1. Ca/Sn co-substituted wurtzite GaN with cation-site fractions of 12.5% Ca and 12.5% Sn, unstressed, disorder represented by a single Ga$_{36}$Ca$_6$Sn$_6$N$_{48}$ quasirandom cell: LDA (remark: not checked against measurements) electromechanical coupling kt² 4.0 %
2. amorphous 2:2:1 indium-gallium-zinc oxide, O atom (bonded to 2 In, 1 Ga and 1 Zn; 2.77 Å from the defect) at interstitial H (charge -1; as H on metal; nearest metals In at 1.9 Å, In at 2.0 Å, In at 2.8 Å, In at 3.1 Å and In at 3.4 Å): HSE06 on r2SCAN geometries (remark: such values missed their lab check; a learned potential made the glass; usually not the lowest form at this charge; the sign means little, as η is near 1) quadrupole coupling C_Q of ¹⁷O -1.67 MHz
3. anatase TiO$_2$ co-doped with 1 La and 1 Sb on Ti sites per 8 formula units, most favorable arrangement found, P1 symmetry, no external stress, a ≤ b in the ideal anatase frame: PBEsol on r2SCAN+rVV10 geometries (remark: not checked against measurements) mean Born effective charge of Ti along a 5.85 e, mean Born effective charge of Ti along b 5.80 e, mean Born effective charge of Ti along c 5.05 e, mean Born effective charge of La along a 4.19 e, mean Born effective charge of La along b 4.13 e, mean Born effective charge of La along c 4.98 e
4. B1 TiC, diffusion of interstitial F, path: the lowest for long-range travel: RPBE (remark: not checked against measurements) migration barrier 4.73 eV
5. amorphous SiO$_2$ surface with an OH density of 4.1 nm⁻², reaction O-[C2H6ClSi]* + HfCl4 → O-HfCl3* + [C2H6ClSi]Cl at a full inhibitor layer of dichlorodimethylsilane (bound by SiMe2Cl2 + H* → SiC2H6Cl* + HCl; 2.8 per nm²), less one molecule per cell,, cell footprint 1.45 nm²: rev-vdW-DF2//r2SCAN+rVV10 (remark: not checked against measurements; one patch of a glass that a learned potential made; the slab has a lower form) transition-state energy (relative to the separated reactants) 1.34 eV, activation barrier (from the adsorbed state) 2.02 eV, reaction energy (from the separated reactants to the adsorbed products) 0.15 eV, reaction energy (from the separated reactants to the separated products) 0.00 eV
6. vacuum-separated ZrO$_2$ (101) slab containing 8 cation planes and constructed from the non-centrosymmetric orthorhombic structure (space group Pca2_1), polar axis along c, N substituted for O on the positive face and F for O on the negative face, 1 of each per 37 Å² cell: one-shot HSE06 on r2SCAN+rVV10 orbitals and geometries (remark: this method missed its lab check; the k-mesh can miss a band edge) ionisation energy (from the bulk band edge, polarization's positive face) 7.23 eV, ionisation energy (from the bulk band edge, polarization's negative face) 8.15 eV
7. clean (100) surface of silicon with p(2×2) ordering of buckled dimers, Hf atom (in C9H24HfN3; bonded to 3 N, and to Si of the surface) of the adsorbed product of the step Hf(NEtMe)4 → Hf(NEtMe)3* + NEtMe*, adsorbed at an areal density of 0.85/nm²: r2SCAN ΔSCF on r2SCAN+rVV10 geometries (remark: not checked against measurements; the product may have lower forms; less sure for a transition metal in a compound) initial-state part of the Hf 4f7/2 shift (relative to Hf bonded to 4 N in gaseous Hf(NEtMe)4) 2.65 eV
8. anatase TiO$_2$ co-doped with 1 Mg and 1 W on Ti sites per 8 formula units, minimum-energy configuration among those examined, no residual stress, sp. gr. P$\bar{4}$2m: HSE06 on r2SCAN+rVV10 geometries (remark: not checked against measurements) calculated band gap 3.71 eV
9. pristine Ru(0001), tetrakis(ethylmethylamido)hafnium adsorbed on a full inhibitor layer of butanethiol (bound by BuSH → C4H9S* + ½ H2; 5.7 per nm²), cell footprint 1.57 nm²: r2SCAN+rVV10 (remark: not checked against measurements) molecular adsorption energy (negative if bound) -0.68 eV
10. gas-phase dissociative electron attachment e⁻ + PGMEA → CH3OCH2C(CH3)OC(O)CH3 + H⁻, parent molecule: 1-methoxy-2-propyl acetate: r2SCAN-D4//ωB97X-D3(BJ) (remark: not checked against measurements) thermochemical threshold energy at 0 K 3.22 eV
11. the reaction SiBr2CH3* → SiBrCH3* + Br* on Si-terminated C49-TiSi2(021) (axes a < c < b): RPBE//rev-vdW-DF2 (remark: no saddle, as the path falls straight to the products) energy of the proposed path's top above the adsorbed reactant 0.33 eV
12. bare rutile SnO2(110), ordered monolayer of the thiol C18H38S (R-SH → RS* + H*, R = octadecyl, H* on a surface anion), 2-molecule cell, 4.66 molecules/nm²: optB88-vdW on rev-vdW-DF2 geometries (remark: this kind of calculation missed its lab check; sensitive to the slab's thickness; such changes were mostly too negative; the slab's gap closes, so charge may pass between its sides) change in work function on coating (the step in the vacuum level, with no band bending) -2.40 eV